formula, space group, case, method, remark, result, lab value
SrZn4Si3, P4/mmm, "substitutional Zr on the Sr site (Zr_Sr), 1/4 substitution", GGA-PBEsol, -, energy of substitution 2.0 eV, -
MgAuCu2, P4/mmm, "neutral Au vacancy, 32-atom cell", LDA, -, DOS within ~0.4 eV of E_F 0.293 states/eV per atom, -
Ti4MoN4, I4/m, -, GGA-PBEsol, -, elastic modulus C33 582.9 GPa; elastic modulus C44 146.8 GPa; Poisson's ratio (Voigt–Reuss–Hill average) 0.234; polycrystalline longitudinal sound velocity 9.112 km/s; transverse acoustic velocity v_T in polycrystalline form 5.370 km/s; elastic-constant Debye temperature T_D 817.0 K, -
Mg4Rh2AuCu, R-3m, "neutral Au-site vacancy (V_Au), 32-site supercell, all Δμ = 0 relative to the elemental phases", r²SCAN+SOC, doubtful: it includes the strain energy of another functional's geometry, defect formation enthalpy ΔH_f 1.6 eV, -
CsReCl6(11-20) slab, R-3, 14.0 Å thin film, LDA, -, DOS within ~0.2 eV of E_F 0.692 states/eV per atom; near-E_F spin polarization 99.43 %; highest spin moment of any atom 1.360 μ_B, -
NbRu3Ge2, P4/mmm, "(110) surface, 4.2 Å film", r²SCAN, -, avg. NN distance r_NN 2.611 Å; distance between the top and bottom atomic planes of the slab 2.310 Å; shortest interatomic distance 2.598 Å, -
CuTa2Sb3, P-4m2, -, optB86b-vdW, -, DOS within ~0.4 eV of E_F 0.530 states/eV per atom, -
B3N2P, C222, "substitutional O on the N site (O_N) (site 3 of 3), 1/8 substitution", r²SCAN, -, energy of substitution -0.6 eV, -
Pt3B, P6322, -, HSE06, -, DOS within ~0.4 eV of E_F 0.257 states/eV per atom, -
MoPd12, Im-3, "neutral Pd-site vacancy (V_Pd), cell size N_atoms = 26", BEEF-vdW, -, DOS within ~0.4 eV of E_F 1.187 states/eV per atom, -
WC-type niobium mononitride, -, "substitutional Re on the Nb site (Re_Nb), 1/18 substitution", GGA-PBEsol, -, energy of substitution 2.9 eV, -
LaAuGa6, P4/mmm, -, PET-OMAD-S (machine-learned potential), -, ΔE_f -0.4 eV atom⁻¹, -
calcium metavanadate(001) slab, C2/c, 5.6 Å thin film, r²SCAN, -, ionisation energy 8.6 eV, -
CdZn6S7, C2, "neutral Cu interstitial (Cu_i), 28-site supercell, all Δμ = 0 relative to the elemental phases", HSE06, doubtful: it includes the strain energy of another functional's geometry, defect formation enthalpy ΔH_f 3.1 eV, -
TiSn3S4Te4, C2/m, "neutral Te-site vacancy (V_Te) (next to 2 Sn, 1 Te and 1 Ti), 36-site supercell, all Δμ = 0 relative to the elemental phases", SG4, doubtful: it includes the strain energy of another functional's geometry, defect formation enthalpy ΔH_f 0.6 eV, -
CsCdBrCl2, P4/mmm, -, PET-OMAD-S (machine-learned potential), doubtful: the cell and its end members may not have kept one structure, "energy of mixing ΔE_mix (reference states: CsCdCl3 and CsCdBr3, both in space group Pm-3m) 5.361 meV per atom", -
SrLaFeSnO6, Pc, -, DD-RSH-CAM, not the ground state, calculated largest E_g near the Fermi energy 5.532 eV; calculated energy gap between occupied and unoccupied states 5.532 eV; highest spin moment of any atom 4.391 μ_B, -
In4Ga2B2As7N, Cm, intermediate defect pair, r²SCAN, doubtful: the reference from which the result counts may be unsound, defect–defect interaction energy (negative if attractive) -1.407 eV, -
Rb2TaSCl5, I4mm, "substitutional Sb on the S site (Sb_S), 1/4 substitution", r²SCAN+D3(BJ)-ATM, -, total spin moment per cell 1 μ_B; highest spin moment of any atom 0.371 μ_B, -
BVO, Pnna, "neutral O-site vacancy (v_O) (3-fold site), cell size N_atoms = 48", HSE06, -, calculated largest E_g near the Fermi energy 1.755 eV; calculated energy gap between occupied and unoccupied states 1.755 eV, -
Ba2CaAl2P4, C2/m, -, r²SCAN, -, V/N 25 Å^3/atom, -
Au5Sn, R32, "Nb substituting for Au (next to 10 Au and 2 Sn), 1 in 20", HSE12s, -, DOS within ~0.4 eV of E_F 0.302 states/eV per atom, -
cesium hexachlororuthenate(110) slab, Fm-3m, 7.2 Å thin film, PBEsol+DMFT, -, highest long-lived on-site d-electron moment in the paramagnetic (PM) phase 1.750 μ_B; largest instantaneous d-shell moment m_inst 2.131 μ_B, -
SiO2, I-42d, "Cd substituting for Si, 1 in 16", HSE06, -, calculated largest E_g near the Fermi energy 5.239 eV; calculated energy gap between occupied and unoccupied states 0.456 eV; total spin moment per cell 2 μ_B; highest spin moment of any atom 0.353 μ_B, "undoped SiO2 (quartz, P3121): band gap = 9.0 eV (approximate)"
Zr2TiNbN4, P-6m2, "(11-20) surface, 7.6 Å film", BEEF-vdW, doubtful: it includes the strain energy of another functional's geometry, E_surf 2.4 J/m², -
Hf3Zr2SSe9, P3m1, "neutral Se-site vacancy (V_Se) (site 7 of 9), cell size N_atoms = 45", r²SCAN+D3(BJ), -, mean radial displacement of the defect's first coordination shell (positive outward) 0.330 Å; maximum host-atom displacement Δr_max 0.354 Å, -
HfAg, -, "(001) film, about 13 Å thick, with Ti for the outermost Hf", HSE06, -, magnetic moment per atom 0.4 Bohr magnetons per atom, -
stibioclaudetite (SbAsO3), P21/c, "Pb substituting for Sb, 1 in 8", r²SCAN+D3(BJ), -, length of lattice vector a 4.554 Å; b-axis lattice constant 12.97 Å; unit cell dimension c 6.766 Å; mean dopant-site bond length (CN = 3) 2.346 Å; ΔV_atom/V_atom -0.801 %, -
Zr4IrGa(100) slab, I422, 13.2 Å thin film, optB88-vdW, -, DOS within ~0.2 eV of E_F 1.089 states/eV per atom, -
magnesium silicide, Fm-3m, "neutral Si-site vacancy (V_Si), 48-atom cell, Si-rich growth conditions", GGA-PBEsol, -, defect formation enthalpy ΔH_f 2.5 eV, -
MnFeAs(10-10) slab, P-62m, 5.4 Å thin film, HSE06, doubtful: it includes the strain energy of another functional's geometry, E_surf 0.7 J/m², -
PtNi5(110) slab, P4/mmm, 7.3 Å thin film, r²SCAN, -, E_surf 2.3 J/m², -